DFT results

## Ce₂Li₃NaSe₆ (C2/m)
r²SCAN results
energy separation between the two highest valence bands: 0.36 eV

## AgKB₂Cl₈ (R3̄)
r²SCAN results
energy separation between the two highest valence bands: 0.05 eV

## NASICON-type RbSn₂P₃O₁₂
r²SCAN results
energy separation between the two highest valence bands: 0.00 eV

## copper antimony disulfide (Cc)
r²SCAN results
energy separation between the two highest valence bands: 0.17 eV

## KNiPaS3 (Cmcm)
r²SCAN results
energy separation between the two highest valence bands: 0.00 eV

## AcH(CN₂) (P2₁/m)
r²SCAN results
energy separation between the two highest valence bands: 0.00 eV

## Bi2Sn3Se6 (R-3m)
r2SCAN+rVV10 results
energy separation between the two highest valence bands: 0.42 eV

## TlSrAsS4 (P21/m)
r2SCAN+rVV10 results
energy separation between the two highest valence bands: 0.00 eV